Computed values

With SevenNet-0 (machine-learned potential), we obtain for the tantalum indium oxide TaInO₂ (P6̄m2) an elastic constant C44 of 2.38 GPa, a Hill-averaged Poisson ratio of 0.411, a longitudinal acoustic velocity (polycrystalline average) of 4.025 km/s, an isotropic aggregate VS of 1.567 km/s and a Debye characteristic temperature from elastic data of 213.9 K.